platinum(IV) sulfate (Pt(SO4)2) in C2/m by r²SCAN+rVV10 => C44 10.0 GPa, C55 22.1 GPa, C66 8.1 GPa, C15 -9.3 GPa, C25 -1.9 GPa, C35 -9.9 GPa
Sc2AuS in Cmcm by r2SCAN meta-GGA => C11 142 GPa, C12 52.0 GPa, C13 101 GPa, C22 207 GPa, C23 82.2 GPa, C33 144 GPa
Y5Pd4Ga in P4/mmm by r2SCAN meta-GGA => C11 138 GPa, C12 66.4 GPa, C13 66.4 GPa, C33 140 GPa, C44 33.1 GPa, C66 34.4 GPa
manganese mononitride (MnN) in Pmmn by r2SCAN meta-GGA => C11 148 GPa, C12 98.7 GPa, C13 89.6 GPa, C22 174 GPa, C23 78.1 GPa, C33 89.5 GPa